Computed values

Within LDA, the (101) surface of Ti4CoSn (P4/mcc) (6.0 Å film) is found to have an E_vac − EF of 4.17 eV.

A (001)-oriented slab of LaIrGe2 (roughly 9 Å in thickness, outermost Ir sites occupied by Cu) was studied in PBEsol, where its E_vac − EF equals 3.88 eV.

Within HSEsol, ZrTi2Mn(110) (P4/mmm, no. 123) (d_slab = 8.5 Å) is found to have an E_vac − EF of 4.08 eV.

Within r2SCAN+rVV10, ScGeSe(100) (P4/nmm, no. 129) (d_slab = 9.2 Å) is found to have an E_vac − EF of 4.33 eV.

Ni2Se3(10-11) (R-3c, no. 167) (d_slab = 10.0 Å) was studied in LDA, where its E_vac − EF equals 5.51 eV.

Within r2SCAN+rVV10, Zr3NbN4(11-20) (R-3m, no. 166) (d_slab = 4.8 Å) is found to have an E_vac − EF of 3.31 eV.

Within HISS, Ti4NO(100) (I41md, no. 109) (d_slab = 10.4 Å) is found to have an E_vac − EF of 3.57 eV.

AuAg4(101) (I4/mmm, no. 139) (d_slab = 8.5 Å) was studied in HSE06 (remark: doubtful), where its E_vac − EF equals 4.17 eV.